Compound & Symmetry & System & Theory & Remark & eQV_zz/h for ⁹⁵Mo [MHz] \\
\hline
4H-SiC & - & point defect Mo(Si), 4H polytype, charge 0, spin 1, on the quasi-cubic site of Si, about C3v symmetry, nucleus: Mo with 4 C at 2.02 to 2.07 Å, part of the defect and with the most spin & DD-PBE0 on HSE06 geometries & not checked against measurements & -0.89 \\
bixbyite In2O3 & Ia-3 & Mo on In's site next to interstitial O, charge 0, spin 1/2, on the In site with 6 O at a mean 2.19 Å, about C1 symmetry, nucleus: Mo with 7 O at 1.80 to 2.38 Å, part of the defect and with the most spin & r2SCAN on HSE06 geometries & not checked against measurements & -8.86 \\